Calculated properties

| compound | symmetry | case | method | result | observed |
|---|---|---|---|---|---|
| SrMgAl3 | I-4m2 | - | DFT-PBEsol | lowest zone-centre optic mode frequency (negative when imaginary) 115.8 cm-1; basal-plane ρ_e-ph at room temperature 11.96 μΩ-cm; c-axis electron-phonon resistivity at room temperature 32.23 μΩ-cm; dimensionless electron–phonon coupling λ_el-ph 0.234; electronic mean free path at room temperature 15.79 nm | - |
| zinc-blende MgSe | F-43m | at 0.5 GPa | hybrid DFT (HSE06) | calculated band gap 3.70 eV | MgSe (zinc blende, F-43m) at ambient pressure: band gap = 4.05 eV (300 K) |
| VTaCN | P31m | - | DFT-PBEsol | atomic volume 10.5 A^3/atom | - |
| CaLa2Pd3 | P4/mmm | - | HISS | atomic volume 24.4 A^3/atom | - |